DFT results

| compound | case | theory | remark | result |
|---|---|---|---|---|
| β-Si3N4(0001) surface terminated with 6.0 NH2 and 6.0 NH per nm² | band of the umbrella of CH3 bonded to Si (3 modes per cell) at the reacting site after the step N-H* + SiMe3Cl → N-SiMe3* + HCl, supercell cross-section 1.5 nm² | r2SCAN+rVV10 | such values missed their lab check in r2SCAN+rVV10; the product may have lower forms | min. harmonic freq. in the band 1251 cm^-1; maximum harmonic wavenumber among the band's modes 1263 cm^-1; harmonic IR band position for out-of-plane polarization 1260 cm^-1; harmonic IR band position for light polarized parallel to the surface 1253 cm^-1 |
| amorphous SiO2 slab bearing 4.1 OH per square nanometer of surface | band of the symmetric C-H stretch of CH3 bonded to N (3 modes per cell) at the reacting site before the step O-H* + O-Hf(NEtMe)3* → (O)2Hf(NEtMe)2* + HNEtMe (earlier: Hf(NEtMe)4 binds at O-H and loses NEtMe as HNEtMe), supercell cross-section 1.5 nm² | r2SCAN+rVV10 | such values missed their lab check in r2SCAN+rVV10; one small patch, and a learned potential made the glass | min. harmonic freq. in the band 2942 cm^-1; maximum harmonic wavenumber among the band's modes 2955 cm^-1 |
| hydrogen-terminated silicon (111) with one hydrogen atom on every surface atom | band of the umbrella of CH3 bonded to Si (3 modes per cell) at the reacting site after the step Si-H* + SiMe3(NMe2) → Si-SiMe3* + HNMe2, supercell cross-section 1.2 nm² | r2SCAN+rVV10 | the product may have lower forms | min. harmonic freq. in the band 1254 cm^-1; maximum harmonic wavenumber among the band's modes 1267 cm^-1 |
| Ge(100)-(2×1) with 0.5 ML OH and 0.5 ML H (one of each on every dimer, OH all on one side of the row) | band of the antisymmetric C-H stretch of CH3 bonded to N (the higher in wavenumber of 2 such; 3 modes per cell) at the reacting site after the step O-H* + Hf(NMe2)4 → O-Hf(NMe2)3* + HNMe2, supercell cross-section 1.3 nm² | r2SCAN+rVV10 | the product may have lower forms | min. harmonic freq. in the band 3070 cm^-1; maximum harmonic wavenumber among the band's modes 3080 cm^-1 |